Calculated properties

hydroxylated monoclinic HfO2(-111), with 2.3 terminal OH, 2.3 bridging OH and 2.3 H2O per nm², N atom (in C6H19HfN3; bonded to 2 C and Hf) of reacted Hf(NMe2)4 (split into C6H19HfN3 (with H from the slab, on Hf and O) and C2H7N (with H from the slab, with no bond to the surface)), coverage 0.76 per nm²
functional: r2SCAN ΔSCF on r2SCAN+rVV10 geometries
remark: not checked against measurements; other products may be lower
N 1s core-electron binding energy shift (ΔCEBE) relative to N coordinated by 2 C and one Hf in the free TDMAH molecule: -0.53 eV
initial-state component of the N 1s XPS chemical shift with respect to N bonded to 2 C and Hf in gaseous tetrakis(dimethylamido)hafnium: 0.45 eV
core-hole screening contribution to the N 1s core-level shift with respect to N bound to 2 C and Hf in gas-phase TDMAH: -0.98 eV

pristine Ru(0001), N atom (bonded to 2 C and Ta) of intact adsorbed Ta(NtBu)(NEt2)3, at a coverage of 0.63/nm²
functional: RPBE ΔSCF on r2SCAN+rVV10 geometries
remark: not checked against measurements
core-level N 1s binding-energy shift (relative to N bonded to 2 C and Ta in gaseous Ta(NtBu)(NEt2)3, after adding the adsorbate-free surface's work function): -0.15 eV

β-Si₃N₄(0001) (6.0 OH/nm², 6.0 NH/nm²), N atom (in C11H24N3Zr; bonded to 2 C and Zr; N-C 1.45 Å, N-Zr 2.06 Å) of reacted ZrCp(NMe2)3 (turned into C11H24N3Zr (with H from the slab, on O)), at a coverage of 0.67/nm²
functional: HSE06 ΔSCF on r2SCAN+rVV10 geometries
remark: not checked against measurements; the surface is metastable, as it has a lower form; other products may be lower
ΔEB(N 1s) referenced to the mean of 3 N atoms bonded to 2 C and Zr in gas-phase CpZr(NMe2)3: 0.01 eV

bare, unpassivated (11̄02) surface of the α polymorph of Al₂O₃, N atom (bonded to 2 H and C, and to Al of the surface; donating an H bond to O) of intact adsorbed aniline, at a coverage of 0.82/nm²
functional: HSE06 ΔSCF on r2SCAN+rVV10 geometries
remark: not checked against measurements
N 1s binding energy minus that of N bonded to 2 H and C in gas-phase aniline: 0.62 eV

TMS-functionalized α-cristobalite SiO₂(101) with 2.4 O-TMS and 2.4 OH per nm², N atom (in a molecule with no bond to the surface; bonded to N and C) of intact adsorbed benzotriazole, at a coverage of 0.61/nm²
functional: HSE06 ΔSCF on r2SCAN+rVV10 geometries
remark: not checked against measurements; one of several forms of this termination
core-level N 1s binding-energy shift (relative to N bonded to N and C in gaseous benzotriazole): -0.67 eV

pristine Al(111), N atom (bonded to 2 C and Si, and to Al of the surface) of intact adsorbed SiMe2(NMe2)2, at a coverage of 0.91/nm²
functional: PBEsol ΔSCF on r2SCAN+rVV10 geometries
remark: not checked against measurements; the hole is probably overscreened in this small cell
N 1s CLS (reference: N bonded to 2 C and Si in gaseous BDMADMS, adsorbate-free surface WF added): 0.41 eV

Si3N4 on the polar faces of Al0.25Ga0.75N, N atom (bonded to 1 H at 1.01 Å and 3 Ga at 1.95 to 1.96 Å; bonded to the added H; 4.0 Å into the Al0.25Ga0.75N from the interface at the metal face (0001) of Al0.25Ga0.75N) at interstitial H (charge +1; 3.9 Å into the Al0.25Ga0.75N from the interface at the metal face (0001) of Al0.25Ga0.75N) in a stack
functional: HSE06 ΔSCF
remark: atoms' shifts narrowly missed their lab check; one small model of the interface
N 1s CLS vs. the same atom with the defect absent: 1.31 eV

SiO₂ on polar-face GaN, N atom (bonded to 1 Si at 1.88 Å and 3 Ga at 1.91 to 1.97 Å; bonded to the added Si; 1.5 Å into the GaN from the interface at the Ga face (0001) of GaN) at a Ga dangling bond (backed by three N) with Si in place of the Ga (charge 0; 0.6 Å into the GaN from the interface at the Ga face (0001) of GaN) in a stack
functional: HSE06 ΔSCF
remark: atoms' shifts narrowly missed their lab check; one small model of the interface
EB(N 1s) − ⟨EB⟩(N 1s inside defect-free GaN): -0.30 eV